Computed values

At the DFT (r2SCAN) level, Ag2Au2In in C2/c shows an electronic density of states at the Fermi level N(EF) of 0.29 per eV per atom.
At the DFT (r2SCAN) level, Gd₂Fe₁₇N₃ in R3̄m, no. 166 shows an electronic density of states at the Fermi level N(EF) of 0.40 per eV per atom.